Computed values

With r²SCAN+rVV10 with dielectric-dependent hybrid r²SCAN band edges, we obtain for the cubic gallium nitride (110)/boron phosphide (110) heterointerface a valence offset (film less substrate) of -2.28 eV.
Calculations on the In₀.₀₆₂₅Al₀.₆₈₇₅Ga₀.₂₅Sb/MgSe₁₋ₓTeₓ (x = 0.625) heterojunction, coherently strained to (110)-oriented GaSb with HSE06 with spin–orbit coupling (remark: this method failed a lab check: barrier for electrons) yield an electron barrier from the first layer into the second of -0.016 eV.
With r²SCAN+rVV10 with HSE06 band edges, we obtain for the bismuth oxyfluoride (001)/tetragonal barium titanate (100) heterointerface a valence offset (film less substrate) of -1.06 eV.
Calculations on a platinum contact to aluminum antimonide (110) with DFT (r2SCAN) yield an interface energy of -2.78 J/m².
Calculations on Sr₄P₂O (101)/SrMg₂Sb₂ (0001) with r²SCAN+rVV10 yield a work of separation of 1.06 J/m², a shortest distance across of 1.98 Å and an interface dipole of -2.39 eV.
Calculations on a titanium nitride (001) coating on Y-terminated aluminium diboride-type yttrium diboride (0001) with r²SCAN+rVV10 (remark: this method failed its lab check) yield a work of separation of 2.18 J/m² and a work of adhesion (at most twice the metal's surface energy) of 2.18 J/m².
With r²SCAN+rVV10, we obtain for calcium titanate (001)/copper indium sulfide (110) a work of separation of 1.10 J/m², a shortest distance across of 2.19 Å and an interface dipole of -1.09 eV.
Calculations on copper (111)/MgB₉N (0001) with r²SCAN+rVV10 yield a shortest distance across of 2.09 Å and an interface dipole of 0.30 eV.
With r²SCAN+rVV10 with HSE06 band edges, we obtain for the cubic cadmium sulfide (110)/lithium orthoniobate (110) heterointerface a valence offset (film less substrate) of 1.41 eV and a conduction offset (film less substrate) of -1.96 eV.
With r²SCAN with HSE06 band edges, we obtain for Au3Zn on GaN(0001) (remark: this method failed its lab check) an electron barrier of 0.91 eV and a hole barrier of 2.24 eV.
Calculations on a-ZrO₂ on top of Si₃Ge with DFT (r2SCAN) (remark: a learned potential made the glass; this method failed its lab check) yield an insulator density of 5.262 g/cm³ and an insulator's optical permittivity of 4.525.
Calculations on a Ti₂Pd contact to AlGaN₂ (0001) with DFT (r2SCAN) yield an interface energy of -0.84 J/m².